Crystal & Symmetry & Method & Remark & Density of states N(E) averaged over approximately EF ± 0.2 eV [states/eV per atom] \\
\hline
As₅Ga₂In₃ & P4/mmm, no. 123 & SCAN+rVV10 & doubtful & 0.347 \\